Calculated properties

crystal  symmetry  method  net magnetization [μB per atom]
TlCrF<sub>3</sub>  No. 140  r²SCANh  0.00